## elementary step CCH₂CH₂C* + O* → CCH₂CHC* + OH* on Ru(0001)
RPBE//rev-vdW-DF2 results
remark: not checked against measurements
energy of reaction with all species adsorbed separately: 0.64 eV

## MoOBr₂* → MoBr₂* + O* on Mo(110)
optB88-vdW//rev-vdW-DF2 results
remark: this method puts whole depositions too far uphill
energy of reaction with all species adsorbed separately: -0.79 eV